Simulation summary

surface reaction Si2H6(ads) + F(ads) → SiH3SiH2(ads) + HF(ads) on Mo(321) bearing 10.8 preadsorbed F per nm², slab cell with a surface area of 1.11 nm²
functional: harmonic transition-state theory on optB88-vdW//rev-vdW-DF2
remark: the same calculation in rev-vdW-DF2 missed its lab check on clean surfaces' barriers; an adsorbed state may be short-lived; the barrier may be far too high, as the path may not begin at the reactant's lowest pose
log10(k_rev/s⁻¹) at 300 °C, per site at unit coverages: 1.1

HCOOH* → CHOH* + O* on Ru(0001) precovered with 2.9 tmm nm⁻², 1.02 nm² cell, tmm: trimethylenemethane
functional: harmonic transition-state theory on RPBE//rev-vdW-DF2
remark: an adsorbed state may be short-lived; the barrier may be too high, as the path starts above the reactants' lowest state
log10(k_rev/s⁻¹) at 300 °C, per site at unit coverages: 4.1